Computed values

| Formula | Case | Functional | Remark | Quadrupole coupling C_Q of ¹⁷O [MHz] |
|---|---|---|---|---|
| amorphous InGaZnO4 | O atom (bonded to 1 In and 2 Zn; 3.58 Å from the defect) at an O vacancy (charge 0; the missing O was bonded to 2 Ga and 2 Zn; nearest metals Ga at 1.4 Å, Zn at 1.6 Å, Zn at 2.3 Å, Ga at 2.4 Å and Zn at 3.5 Å) | LAK on r2SCAN geometries | such values missed their lab check; a learned potential made the glass | 4.29 |